DFT results

tetragonal rutile SnO2, rhodium incorporated on the tin sublattice, charge +1, spin 1, about D2h symmetry, nucleus: O with 1 Rh at 1.95 Å and 2 Sn at 2.14 Å, 1.95 Å from the atom with the most spin, mean of 2 alike by DD-PBE0 on HSE06 geometries (remark: the sign means little, as η is near 1) -> electric quadrupole interaction constant eQV_zz/h of O-17 5.95 MHz